Simulation summary

Calculations on a sheet of SnPb3S2Se2 with DFT-PBEsol yield an E_mix (reference: Sn2SSe and Pb2SSe sheets of the same type) of 4.154 meV per atom.

With PET-MAD-S 1.6 (machine-learned potential), we obtain for a sheet of Sn3PbS2Se2 an E_mix (reference: Sn2SSe and Pb2SSe sheets of the same type) of 4.026 meV per atom.